Simulation summary

| Crystal | Functional | Remark | E$_{TS}$ − E$_{IS}$, with the adsorbed reactant as initial state [eV] |
|---|---|---|---|
| reaction cyclo[CH(SiH)CHCHCHCH]* → cyclo[CH(Si)CHCHCHCH]* + H* on Si-terminated TiSi(210) (axes b < c < a) | optB88-vdW//rev-vdW-DF2 | the same calculation in rev-vdW-DF2 missed its lab check | 0.67 |